Calculated properties

| formula | symmetry | system | functional | result |
|---|---|---|---|---|
| Ni<sub>2</sub>AuSn intermetallic | Fm-3m | - | DFT-PBE | a 6.203 Å; theoretical density 12.05 g/cm3; mean distance to the closest neighbouring atom 2.686 Å |
| MnFePd3Ni3 | Amm2 | +1.5% uniaxial strain along [010] | DFT-PBE | a 3.721 Å; unit-cell parameter b 7.676 Å; c lattice constant 7.395 Å; theoretical density 9.530 g/cm3; mean distance to the closest neighbouring atom 2.590 Å; shortest Mn nearest-neighbour distance 2.597 Å |